First-principles data

Q: What does DFT-HSE06 give for O_i near the m-HfO2(001)/a-SiO2 interface (0.3 Å into the monoclinic HfO2 from interface 2, bonded to 2 O at charge +2, bonded to 2 Hf + 1 Si at charge -2) (remark: one site in one model; the defect moves or rebonds away from this site; its depth differs with its charge; this method missed its lab check; includes rebonding)?
A: The vertical trap level, charge +2 to +1, above the monoclinic HfO2 valence band edge is 5.30 eV, the Franck-Condon relaxation energy in charge state +1 after the vertical transition from +2 is 4.74 eV and the configuration coordinate displacement ΔQ for the +2/+1 transition is 12.0 amu^½ Å.